First-principles data

Calculations on KCu3Au2 in P6/mmm with r²SCAN yield a heat of formation of -0.04 eV/atom.
Calculations on HfNb7Mo4 in P-3m1, #164 with GGA-PBEsol yield a heat of formation of -0.07 eV/atom.